DFT results

Formula, Space group, Case, Theory, Remark, Result
CdBiS2Cl, -, atomically thin sheet, GGA-PBEsol, -, avg. NN distance r_NN 2.502 Å; thickness between the outermost atoms 5.763 Å; a-axis length 5.568 Å; cell parameter along the b axis 7.947 Å; mean distance between the S site and its first-shell neighbors 2.868 Å
orthorhombic RuCo2PtAl4, #65, "-1.5% (001) biaxial strain, out-of-plane dimension fixed", GGA-PBEsol, -, avg. NN distance r_NN 2.484 Å; shortest bond length from Ru to its first coordination sphere 2.525 Å; longest Ru–X distance (X = first-shell neighbor) 2.525 Å
tetragonal Fe7Ni, #123, sheared by +1.5% between the [110] and [001] axes, GGA-PBE, -, avg. NN distance r_NN 2.445 Å; shortest bond length from Fe to its first coordination sphere 2.442 Å; longest Fe–X distance (X = first-shell neighbor) 2.492 Å
tetragonal BaPbZr2O6, #123, "under uniaxial strain of +1.6% in the [001] direction, other dimensions fixed", GGA-PBEsol, -, avg. NN distance r_NN 2.261 Å; shortest bond length from Zr to its first coordination sphere 2.082 Å; longest Zr–X distance (X = first-shell neighbor) 2.136 Å
hexagonal Y2MnCoO6, #187, "+2% (11-20) biaxial strain, out-of-plane dimension fixed", GGA-PBEsol, not the ground state, avg. NN distance r_NN 1.981 Å; shortest bond length from O to its first coordination sphere 1.863 Å; longest O–X distance (X = first-shell neighbor) 2.047 Å
monoclinic GeSi2O6, #5, "+1% (001) biaxial strain, out-of-plane dimension fixed", r²SCAN, -, avg. NN distance r_NN 1.631 Å; shortest bond length from Si to its first coordination sphere 1.615 Å; longest Si–X distance (X = first-shell neighbor) 1.624 Å
tetragonal CdHg4S5, #119, "under uniaxial strain of +4.5% in the [110] direction, other dimensions fixed", GGA-PBE, -, avg. NN distance r_NN 2.630 Å; shortest bond length from S to its first coordination sphere 2.613 Å; longest S–X distance (X = first-shell neighbor) 2.638 Å
RuNiI6, -, atomically thin sheet, GGA-PBEsol, -, avg. NN distance r_NN 2.616 Å; thickness between the outermost atoms 2.955 Å; a-axis length 6.717 Å; average of the 2 shortest interatomic distances from the I site 2.632 Å
tetragonal CeFeIrP2, #119, constrained to the CeFeCoP2 lattice, GGA-PBE, -, avg. NN distance r_NN 2.411 Å; average of the 4 shortest interatomic distances from the Ir site 2.267 Å
B2PN, -, "atomically thin sheet, biaxially strained in plane by -1.5%", GGA-PBEsol, -, avg. NN distance r_NN 1.538 Å; thickness between the outermost atoms 0.000 Å; shortest bond length from B to its first coordination sphere 1.437 Å; longest B–X distance (X = first-shell neighbor) 1.522 Å
tetragonal TiZrSi2O8, #82, constrained to the HfZrSi2O8 lattice, GGA-PBE, -, avg. NN distance r_NN 1.752 Å; average of the 8 shortest interatomic distances from the Ti site 2.174 Å
orthorhombic TlGaAlSb3, #44, constrained to the InGaAlSb3 lattice, GGA-PBEsol, -, avg. NN distance r_NN 2.685 Å; average of the 4 shortest interatomic distances from the Tl site 2.820 Å